Computed values

H-decorated V_Si near the HfO$_2$/Si(001) interface, at a depth of 3.1 Å in Si, measured from interface 1 between its upper (001) face and HfO$_2$ | DFT-HSE06 (remark: one site in one model; not checked against measurements) | energy gained on trapping H from an interstitial site 7.9 Å deep in the Si with E$_F$ at the bottom of the Si conduction band 1.95 eV